Calculated properties

LAK gives Ir incorporated on the Mg sublattice in MgSiO3 post-perovskite (1 in 6) (remark: doubtful: it includes the strain energy of another functional's geometry) a substitution energy of 8.44 eV.
SCAN+rVV10 gives a (10-10) slab of Y3Rh2PdIn3 (P-62m, No. 189) (19.4 Å film) a density of states within about 0.2 eV of the Fermi level of 0.671 states/eV per atom.
r²SCAN predicts that the (0001) surface of Mg4Pt2Ag (R-3m) (14.2 Å film) has a surface energy of 0.98 J/m².
PBEsol predicts that Co2PdNi5 (R3m, No. 160) has a transverse speed of sound in a polycrystal of 3.301 km/s and an elastic Debye temperature of 492.8 K.
evGW0@r²SCAN gives a (100) slab of RbSrCl2Br (P4/mbm, No. 127) (7.6 Å film) (remark: doubtful) a theoretical band gap of 8.35 eV.
r²SCAN predicts that a neutral vacant Ge site in Ti2NbGe2 (P4/mbm, No. 127) (40-atom cell) has a mean outward shift of the defect site's first shell of neighbours of -0.017 Å and a largest shift of a host atom of 0.141 Å.
HSE06 gives Rh substituting for Mg in zinc-blende MgSe (F-43m) (3.7% Rh) a lattice constant a of 5.950 Å, a mean distance from the doped site to its 4 nearest neighbours of 2.541 Å and a change in volume per atom of -0.203 %.
optB88-vdW gives the (10-10) surface of Au5Cu (P-62m) (12.7 Å film) a work function of 5.31 eV.
r²SCAN predicts that Sr5PbTe6 (P-31m, No. 162) has a bulk modulus of 36 GPa.
r²SCAN predicts that Mg incorporated on the Fe sublattice in LiLa2FeO6 (R-3, No. 148) (1 in 4) (remark: not the ground state) has a net spin moment of the cell of 6 μB and a largest spin moment on one atom of 2.482 μB.
rev-vdW-DF2 predicts that Al2InGaTeSe3 (Pm, No. 6) has a density of 4.550 g/cm³, a mean distance to the nearest neighbour of 2.531 Å, a lattice constant a of 6.773 Å, a lattice constant b of 3.909 Å, a lattice constant c of 16.78 Å and a β of the conventional cell of 97.69 °.
r²SCAN predicts that Ni incorporated on the Au sublattice in MgYAu2 (Fm-3m, No. 225) (1 in 16) has a lattice constant a of 6.873 Å, a mean distance from the doped site to its 8 nearest neighbours of 2.923 Å and a change in volume per atom of -0.977 %.